- Bi2Sr5O2 [P4/mmm, tetragonal]: strained cells' levels (r²SCAN, without spin-orbit coupling) CBM deformation potential E_def 3.7 eV
- Ti3SiO8 [P-43m], temperature: 300: HSE06 HSE06 lattice thermal conductivity κ_lat in the c direction at room temperature from the phonon Boltzmann equation 3.51 W/m-K
- YIn7 [Fm-3m]: linear response in PBEsol total EPC strength 0.65
- MnPt2 [I41/amd]: r2SCAN K0 206 GPa
- ZnMg5O6 [C2/m, monoclinic]: r2SCAN phononic thermal conductivity κph parallel to the crystallographic a axis at room temperature from the BTE at the r2SCAN level 18.86 W/m-K, lattice thermal conductivity along the b axis at room temperature (BTE, r2SCAN) 17.76 W/m-K, c-axis phonon thermal conductivity κph at room temperature (Boltzmann transport equation, r²SCAN meta-GGA) 18.48 W/m-K, Λ at κ_cum/κL = 0.5 (r2SCAN phonon BTE, 300 K) 75.3 nm, r2SCAN-BTE orientationally averaged lattice thermal conductivity at room temperature in the isotopically pure limit 18.89 W/m-K, four-phonon contribution to the total scattering rate of heat-carrying phonons at room temperature (BTE, r2SCAN) 7.7 %
- D023 zirconium trialuminide [I4/mmm, tetragonal]: isotropic Eliashberg theory in r²SCAN isotropic Eliashberg Tc (r2SCAN, SOC-corrected where applicable) 0.0 K
- In3Hg2Ag3Te8 [P-4, tetragonal]: TASK computed bandgap energy 0.67 eV
- CrZnF5 [P-1, triclinic]: r²SCAN+U crystal density 4.17 g/cm3, energy above the convex hull of competing phases 47 meV per atom